{"formula": "AsIn3S3", "sg": "Cm", "xc": "AMSET without the carriers' screening of phonons (r2SCAN's bands fitted to HSE06's, with spin-orbit coupling)", "AMSET-calculated electron mobility μe at 600 K [cm²/(V s)]": 66, "AMSET power factor at 600 K and optimal electron doping [μW/(cm K²)]": 2.8, "S (AMSET, ne = 10¹⁹ cm⁻³, T = 600 K) [uV/K]": -172, "peak n-type ZT at 600 K with an assumed lattice thermal conductivity": 0.15, "electron drift mobility along the second-best axis at T = 600 K from AMSET [cm²/(V s)]": 70, "inverse electron lifetime due to polar phonons in the impurity-free crystal at 600 K [per ps]": 147.2}
{"formula": "ScSiTe3", "sg": "R-3", "case": "temperature: 600, bands: hse06, carriers: electrons, doping: 19", "xc": "AMSET without the carriers' screening of phonons (r2SCAN's bands fitted to HSE06's, with spin-orbit coupling)", "AMSET-calculated electron mobility μe at 600 K [cm²/(V s)]": 25, "electron drift mobility along the second-best axis at T = 600 K from AMSET [cm²/(V s)]": 37, "Fröhlich scattering fraction for electrons in the impurity-free crystal at 600 K [%]": 97, "inverse electron lifetime due to polar phonons in the impurity-free crystal at 600 K [per ps]": 95.0, "electron mobility at n = 10¹⁹ cm⁻³ and 600 K (AMSET) [cm²/(V s)]": 19, "σ (AMSET, ne = 10¹⁹ cm⁻³, T = 600 K) [S/cm]": 30}
{"formula": "Ir2Se4Zn", "sg": "Fd-3m", "case": "temperature: 600, bands: hse06, carriers: electrons, doping: 19", "xc": "AMSET without the carriers' screening of phonons (r2SCAN's bands fitted to HSE06's, with spin-orbit coupling)", "AMSET-calculated electron mobility μe at 600 K [cm²/(V s)]": 197, "electron drift mobility along the second-best axis at T = 600 K from AMSET [cm²/(V s)]": 197, "Fröhlich scattering fraction for electrons in the impurity-free crystal at 600 K [%]": 88, "inverse electron lifetime due to polar phonons in the impurity-free crystal at 600 K [per ps]": 16.5, "electron mobility at n = 10¹⁹ cm⁻³ and 600 K (AMSET) [cm²/(V s)]": 134, "σ (AMSET, ne = 10¹⁹ cm⁻³, T = 600 K) [S/cm]": 214}
{"formula": "AgBiSe2", "sg": "Fd-3m", "case": "temperature: 600, bands: hse06, carriers: electrons, doping: 19", "xc": "AMSET without the carriers' screening of phonons (r2SCAN's bands fitted to HSE06's, with spin-orbit coupling)", "AMSET-calculated electron mobility μe at 600 K [cm²/(V s)]": 39, "electron drift mobility along the second-best axis at T = 600 K from AMSET [cm²/(V s)]": 39, "Fröhlich scattering fraction for electrons in the impurity-free crystal at 600 K [%]": 92, "inverse electron lifetime due to polar phonons in the impurity-free crystal at 600 K [per ps]": 108.5, "electron mobility at n = 10¹⁹ cm⁻³ and 600 K (AMSET) [cm²/(V s)]": 37, "σ (AMSET, ne = 10¹⁹ cm⁻³, T = 600 K) [S/cm]": 59}
{"formula": "BiInSe3", "sg": "R3m", "xc": "AMSET without the carriers' screening of phonons (r2SCAN's bands fitted to HSE06's, with spin-orbit coupling)", "AMSET-calculated electron mobility μe at 600 K [cm²/(V s)]": 34, "S (AMSET, ne = 10¹⁹ cm⁻³, T = 600 K) [uV/K]": -229, "electron drift mobility along the second-best axis at T = 600 K from AMSET [cm²/(V s)]": 40, "inverse electron lifetime due to polar phonons in the impurity-free crystal at 600 K [per ps]": 136.4, "Fröhlich scattering fraction for electrons in the impurity-free crystal at 600 K [%]": 88, "ratio of the maximum n-type power factor along the best axis to the worst-axis power factor at the same carrier concentration (AMSET, 600 K)": 14.0}
{"formula": "PbS2Sn", "sg": "P2_1/m", "case": "temperature: 600, bands: hse06, carriers: electrons, doping: 19", "xc": "AMSET without the carriers' screening of phonons (r2SCAN's bands fitted to HSE06's, with spin-orbit coupling)", "AMSET-calculated electron mobility μe at 600 K [cm²/(V s)]": 35, "electron drift mobility along the second-best axis at T = 600 K from AMSET [cm²/(V s)]": 34, "Fröhlich scattering fraction for electrons in the impurity-free crystal at 600 K [%]": 95, "inverse electron lifetime due to polar phonons in the impurity-free crystal at 600 K [per ps]": 118.0, "electron mobility at n = 10¹⁹ cm⁻³ and 600 K (AMSET) [cm²/(V s)]": 32, "σ (AMSET, ne = 10¹⁹ cm⁻³, T = 600 K) [S/cm]": 52}
{"formula": "Na2AgSb", "sg": "Cmcm", "case": "temperature: 600, bands: hse06, carriers: electrons, doping: 19", "xc": "AMSET without the carriers' screening of phonons (r2SCAN's bands fitted to HSE06's, with spin-orbit coupling)", "AMSET-calculated electron mobility μe at 600 K [cm²/(V s)]": 37, "electron drift mobility along the second-best axis at T = 600 K from AMSET [cm²/(V s)]": 39, "Fröhlich scattering fraction for electrons in the impurity-free crystal at 600 K [%]": 95, "inverse electron lifetime due to polar phonons in the impurity-free crystal at 600 K [per ps]": 112.7, "electron mobility at n = 10¹⁹ cm⁻³ and 600 K (AMSET) [cm²/(V s)]": 33, "σ (AMSET, ne = 10¹⁹ cm⁻³, T = 600 K) [S/cm]": 53}
{"formula": "BaMgCdSb2", "sg": "Pnma", "case": "temperature: 600, bands: hse06, carriers: electrons, doping: 19", "xc": "AMSET without the carriers' screening of phonons (r2SCAN's bands fitted to HSE06's, with spin-orbit coupling)", "AMSET-calculated electron mobility μe at 600 K [cm²/(V s)]": 40, "electron drift mobility along the second-best axis at T = 600 K from AMSET [cm²/(V s)]": 18, "Fröhlich scattering fraction for electrons in the impurity-free crystal at 600 K [%]": 97, "inverse electron lifetime due to polar phonons in the impurity-free crystal at 600 K [per ps]": 126.8, "electron mobility at n = 10¹⁹ cm⁻³ and 600 K (AMSET) [cm²/(V s)]": 38, "σ (AMSET, ne = 10¹⁹ cm⁻³, T = 600 K) [S/cm]": 60}
{"formula": "BeSb4Zn", "sg": "P4_1", "case": "temperature: 600, bands: hse06, carriers: electrons, doping: 19", "xc": "AMSET without the carriers' screening of phonons (r2SCAN's bands fitted to HSE06's, with spin-orbit coupling)", "AMSET-calculated electron mobility μe at 600 K [cm²/(V s)]": 200, "electron drift mobility along the second-best axis at T = 600 K from AMSET [cm²/(V s)]": 258, "Fröhlich scattering fraction for electrons in the impurity-free crystal at 600 K [%]": 85, "inverse electron lifetime due to polar phonons in the impurity-free crystal at 600 K [per ps]": 9.3, "electron mobility at n = 10¹⁹ cm⁻³ and 600 K (AMSET) [cm²/(V s)]": 90, "σ (AMSET, ne = 10¹⁹ cm⁻³, T = 600 K) [S/cm]": 145}
{"formula": "InGaTe5", "sg": "I-4", "case": "temperature: 600, bands: hse06, carriers: electrons, doping: 19", "xc": "AMSET without the carriers' screening of phonons (r2SCAN's bands fitted to HSE06's, with spin-orbit coupling)", "AMSET-calculated electron mobility μe at 600 K [cm²/(V s)]": 51, "electron drift mobility along the second-best axis at T = 600 K from AMSET [cm²/(V s)]": 38, "Fröhlich scattering fraction for electrons in the impurity-free crystal at 600 K [%]": 95, "inverse electron lifetime due to polar phonons in the impurity-free crystal at 600 K [per ps]": 95.7, "electron mobility at n = 10¹⁹ cm⁻³ and 600 K (AMSET) [cm²/(V s)]": 46, "σ (AMSET, ne = 10¹⁹ cm⁻³, T = 600 K) [S/cm]": 73}
{"formula": "I2Sb2SnZn2", "sg": "P-4m2", "case": "temperature: 600, bands: hse06, carriers: electrons, doping: 19", "xc": "AMSET without the carriers' screening of phonons (r2SCAN's bands fitted to HSE06's, with spin-orbit coupling)", "AMSET-calculated electron mobility μe at 600 K [cm²/(V s)]": 103, "electron drift mobility along the second-best axis at T = 600 K from AMSET [cm²/(V s)]": 117, "Fröhlich scattering fraction for electrons in the impurity-free crystal at 600 K [%]": 95, "inverse electron lifetime due to polar phonons in the impurity-free crystal at 600 K [per ps]": 76.1, "electron mobility at n = 10¹⁹ cm⁻³ and 600 K (AMSET) [cm²/(V s)]": 75, "σ (AMSET, ne = 10¹⁹ cm⁻³, T = 600 K) [S/cm]": 120}
{"formula": "Nb2SiTe4", "sg": "P2_1/c", "case": "temperature: 600, bands: hse06, carriers: electrons, doping: 19", "xc": "AMSET without the carriers' screening of phonons (r2SCAN's bands fitted to HSE06's, with spin-orbit coupling)", "AMSET-calculated electron mobility μe at 600 K [cm²/(V s)]": 251, "electron drift mobility along the second-best axis at T = 600 K from AMSET [cm²/(V s)]": 259, "Fröhlich scattering fraction for electrons in the impurity-free crystal at 600 K [%]": 85, "inverse electron lifetime due to polar phonons in the impurity-free crystal at 600 K [per ps]": 13.3, "electron mobility at n = 10¹⁹ cm⁻³ and 600 K (AMSET) [cm²/(V s)]": 139, "σ (AMSET, ne = 10¹⁹ cm⁻³, T = 600 K) [S/cm]": 243}
{"formula": "Na2AuP", "sg": "Cmcm", "case": "temperature: 600, bands: hse06, carriers: electrons, doping: 19", "xc": "AMSET without the carriers' screening of phonons (r2SCAN's bands fitted to HSE06's, with spin-orbit coupling)", "AMSET-calculated electron mobility μe at 600 K [cm²/(V s)]": 79, "electron drift mobility along the second-best axis at T = 600 K from AMSET [cm²/(V s)]": 29, "Fröhlich scattering fraction for electrons in the impurity-free crystal at 600 K [%]": 97, "inverse electron lifetime due to polar phonons in the impurity-free crystal at 600 K [per ps]": 102.3, "electron mobility at n = 10¹⁹ cm⁻³ and 600 K (AMSET) [cm²/(V s)]": 70, "σ (AMSET, ne = 10¹⁹ cm⁻³, T = 600 K) [S/cm]": 113}
{"formula": "PbHfSe3", "sg": "Pnma", "case": "temperature: 600, bands: hse06, carriers: electrons, doping: 19", "xc": "AMSET without the carriers' screening of phonons (r2SCAN's bands fitted to HSE06's, with spin-orbit coupling)", "AMSET-calculated electron mobility μe at 600 K [cm²/(V s)]": 7, "electron drift mobility along the second-best axis at T = 600 K from AMSET [cm²/(V s)]": 8, "Fröhlich scattering fraction for electrons in the impurity-free crystal at 600 K [%]": 97, "inverse electron lifetime due to polar phonons in the impurity-free crystal at 600 K [per ps]": 310.7, "electron mobility at n = 10¹⁹ cm⁻³ and 600 K (AMSET) [cm²/(V s)]": 7, "σ (AMSET, ne = 10¹⁹ cm⁻³, T = 600 K) [S/cm]": 11}
{"formula": "AuNa2Sb", "sg": "Cmcm", "case": "temperature: 600, carriers: electrons, doping: 19", "xc": "AMSET, without screening, in r2SCAN with spin-orbit coupling", "AMSET-calculated electron mobility μe at 600 K [cm²/(V s)]": 82, "S (AMSET, ne = 10¹⁹ cm⁻³, T = 600 K) [uV/K]": -290, "AMSET power factor at 600 K and optimal electron doping [μW/(cm K²)]": 19.0}
{"formula": "SrCuScTe3", "sg": "Cmcm", "case": "temperature: 600, bands: hse06, carriers: electrons, doping: 19", "xc": "AMSET without the carriers' screening of phonons (r2SCAN's bands fitted to HSE06's, with spin-orbit coupling)", "AMSET-calculated electron mobility μe at 600 K [cm²/(V s)]": 17, "electron drift mobility along the second-best axis at T = 600 K from AMSET [cm²/(V s)]": 10, "Fröhlich scattering fraction for electrons in the impurity-free crystal at 600 K [%]": 99, "inverse electron lifetime due to polar phonons in the impurity-free crystal at 600 K [per ps]": 185.8, "electron mobility at n = 10¹⁹ cm⁻³ and 600 K (AMSET) [cm²/(V s)]": 16, "σ (AMSET, ne = 10¹⁹ cm⁻³, T = 600 K) [S/cm]": 25}
{"formula": "In7KS14Tl6", "sg": "R-3", "case": "temperature: 600, bands: hse06, carriers: electrons, doping: 19", "xc": "AMSET without the carriers' screening of phonons (r2SCAN's bands fitted to HSE06's, with spin-orbit coupling)", "AMSET-calculated electron mobility μe at 600 K [cm²/(V s)]": 19, "electron drift mobility along the second-best axis at T = 600 K from AMSET [cm²/(V s)]": 16, "Fröhlich scattering fraction for electrons in the impurity-free crystal at 600 K [%]": 97, "inverse electron lifetime due to polar phonons in the impurity-free crystal at 600 K [per ps]": 229.9, "electron mobility at n = 10¹⁹ cm⁻³ and 600 K (AMSET) [cm²/(V s)]": 18, "σ (AMSET, ne = 10¹⁹ cm⁻³, T = 600 K) [S/cm]": 30}
{"formula": "Cu3Po4Ta", "sg": "P-43m", "case": "temperature: 600, bands: hse06, carriers: electrons, doping: 19", "xc": "AMSET without the carriers' screening of phonons (r2SCAN's bands fitted to HSE06's, with spin-orbit coupling)", "AMSET-calculated electron mobility μe at 600 K [cm²/(V s)]": 34, "electron drift mobility along the second-best axis at T = 600 K from AMSET [cm²/(V s)]": 34, "Fröhlich scattering fraction for electrons in the impurity-free crystal at 600 K [%]": 79, "inverse electron lifetime due to polar phonons in the impurity-free crystal at 600 K [per ps]": 34.2, "electron mobility at n = 10¹⁹ cm⁻³ and 600 K (AMSET) [cm²/(V s)]": 25, "σ (AMSET, ne = 10¹⁹ cm⁻³, T = 600 K) [S/cm]": 40}
{"formula": "MgHgAs8", "sg": "P21", "case": "temperature: 600, bands: hse06, carriers: electrons, doping: 19", "xc": "AMSET without the carriers' screening of phonons (r2SCAN's bands fitted to HSE06's, with spin-orbit coupling)", "AMSET-calculated electron mobility μe at 600 K [cm²/(V s)]": 100, "electron drift mobility along the second-best axis at T = 600 K from AMSET [cm²/(V s)]": 95, "Fröhlich scattering fraction for electrons in the impurity-free crystal at 600 K [%]": 94, "inverse electron lifetime due to polar phonons in the impurity-free crystal at 600 K [per ps]": 60.8, "electron mobility at n = 10¹⁹ cm⁻³ and 600 K (AMSET) [cm²/(V s)]": 87, "σ (AMSET, ne = 10¹⁹ cm⁻³, T = 600 K) [S/cm]": 140}
{"formula": "Ag3Cu5O4", "sg": "C2/m", "case": "temperature: 600, bands: hse06, carriers: electrons, doping: 19", "xc": "AMSET without the carriers' screening of phonons (r2SCAN's bands fitted to HSE06's, with spin-orbit coupling)", "AMSET-calculated electron mobility μe at 600 K [cm²/(V s)]": 10, "electron drift mobility along the second-best axis at T = 600 K from AMSET [cm²/(V s)]": 9, "Fröhlich scattering fraction for electrons in the impurity-free crystal at 600 K [%]": 85, "inverse electron lifetime due to polar phonons in the impurity-free crystal at 600 K [per ps]": 137.3, "electron mobility at n = 10¹⁹ cm⁻³ and 600 K (AMSET) [cm²/(V s)]": 9, "σ (AMSET, ne = 10¹⁹ cm⁻³, T = 600 K) [S/cm]": 14}
{"formula": "As2Ba2GeP2", "sg": "I2_12_12_1", "case": "temperature: 600, bands: hse06, carriers: electrons, doping: 19", "xc": "AMSET without the carriers' screening of phonons (r2SCAN's bands fitted to HSE06's, with spin-orbit coupling)", "AMSET-calculated electron mobility μe at 600 K [cm²/(V s)]": 6, "electron drift mobility along the second-best axis at T = 600 K from AMSET [cm²/(V s)]": 5, "Fröhlich scattering fraction for electrons in the impurity-free crystal at 600 K [%]": 96, "inverse electron lifetime due to polar phonons in the impurity-free crystal at 600 K [per ps]": 250.5, "electron mobility at n = 10¹⁹ cm⁻³ and 600 K (AMSET) [cm²/(V s)]": 6, "σ (AMSET, ne = 10¹⁹ cm⁻³, T = 600 K) [S/cm]": 9}
{"formula": "Ag2MgSiTe4", "sg": "I-42m", "case": "temperature: 600, bands: hse06, carriers: electrons, doping: 19", "xc": "AMSET without the carriers' screening of phonons (r2SCAN's bands fitted to HSE06's, with spin-orbit coupling)", "AMSET-calculated electron mobility μe at 600 K [cm²/(V s)]": 122, "electron drift mobility along the second-best axis at T = 600 K from AMSET [cm²/(V s)]": 127, "Fröhlich scattering fraction for electrons in the impurity-free crystal at 600 K [%]": 90, "inverse electron lifetime due to polar phonons in the impurity-free crystal at 600 K [per ps]": 47.1, "electron mobility at n = 10¹⁹ cm⁻³ and 600 K (AMSET) [cm²/(V s)]": 74, "σ (AMSET, ne = 10¹⁹ cm⁻³, T = 600 K) [S/cm]": 119}
{"formula": "Bi3LaSr3", "sg": "Cc", "xc": "AMSET without the carriers' screening of phonons (r2SCAN's bands fitted to HSE06's, with spin-orbit coupling)", "AMSET-calculated electron mobility μe at 600 K [cm²/(V s)]": 4, "AMSET power factor at 600 K and optimal electron doping [μW/(cm K²)]": 8.5, "S (AMSET, ne = 10¹⁹ cm⁻³, T = 600 K) [uV/K]": -376, "peak n-type ZT at 600 K with an assumed lattice thermal conductivity": 0.43, "electron drift mobility along the second-best axis at T = 600 K from AMSET [cm²/(V s)]": 4, "inverse electron lifetime due to polar phonons in the impurity-free crystal at 600 K [per ps]": 255.0}
{"formula": "Ag2HgSiTe4", "sg": "I-4", "case": "temperature: 600, bands: hse06, carriers: electrons, doping: 19", "xc": "AMSET without the carriers' screening of phonons (r2SCAN's bands fitted to HSE06's, with spin-orbit coupling)", "AMSET-calculated electron mobility μe at 600 K [cm²/(V s)]": 283, "electron drift mobility along the second-best axis at T = 600 K from AMSET [cm²/(V s)]": 274, "Fröhlich scattering fraction for electrons in the impurity-free crystal at 600 K [%]": 95, "inverse electron lifetime due to polar phonons in the impurity-free crystal at 600 K [per ps]": 50.8, "electron mobility at n = 10¹⁹ cm⁻³ and 600 K (AMSET) [cm²/(V s)]": 180, "σ (AMSET, ne = 10¹⁹ cm⁻³, T = 600 K) [S/cm]": 288}